First-principles data

When TlCdFBr2 (P21/m) (-0.5% biaxial strain in the (001) plane) is calculated with rVV10 (remark: without LO-TO splitting), the highest zone-center phonon is 318 cm⁻¹.
We ran r²SCAN on Ti3Co2Cu3 (P-62m) (remark: without LO-TO splitting) and found that its highest zone-center phonon is 306 cm⁻¹.
We ran GGA-PBEsol on SrRu2S4O2 (C2) (+2% biaxial strain in (001), no Poisson relaxation) (remark: without LO-TO splitting) and found that its highest zone-center phonon is 531 cm⁻¹.
When cubic strontium fluoride ([001], [110] shear strain component = +1.5%) is calculated with r²SCAN (remark: without LO-TO splitting), the highest zone-center phonon is 290 cm⁻¹. In experiments on unstrained SrF2 (fluorite, Fm-3m), the highest zone-centre phonon is 383 cm⁻¹ (300 K).